r2SCAN gives HfO8Sn3 [No. 3] a mean distance from the Sn site to its 7 nearest neighbours of 2.244 Å.